Simulation summary

## AlPtRu [No. 63]
r²SCAN+rVV10 results
remark: doubtful: it includes the strain energy of another functional's geometry
formation energy: -0.48 eV/atom

## HfS4Se [No. 10]
LDA results
remark: doubtful: it includes the strain energy of another functional's geometry
formation energy: -0.88 eV/atom

## Zr3S4Te2 [P-3m1]
MS-PBEl results
remark: doubtful: it includes the strain energy of another functional's geometry
formation energy: -1.34 eV/atom

## LaNi4Si [No. 65]
RPA@r²SCAN results
remark: doubtful: it includes the strain energy of another functional's geometry
formation energy: -0.44 eV/atom

## BaFeLaO6Sn [No. 7]
PBEsol results
remark: not the ground state
formation energy: -2.32 eV/atom

## AuFe2Ta3 [No. 123]
PET-OMat-S (machine-learned potential) results
formation energy: -0.10 eV/atom

## C2Ge2Si3Ta [No. 115]
PET-MAD-S 1.6 (machine-learned potential) results
formation energy: 0.12 eV/atom

## TaRhAl5 [P4/mmm]
PET-OMAD-S (machine-learned potential) results
formation energy: -0.43 eV/atom

## InAlBAs3 [P3m1], P3m1 order with 50% unlike pairs
GAM results
remark: doubtful: it includes the strain energy of another functional's geometry
formation energy: 0.34 eV/atom

## Bi2Nb3VZr3 [No. 189]
PET-OMat-S (machine-learned potential) results
formation energy: -0.11 eV/atom

## Ta2CrRu [Fm-3m]
r²SCAN results
formation energy: -0.26 eV/atom

## AgCoCu6 [No. 25]
PBEsol results
formation energy: 0.14 eV/atom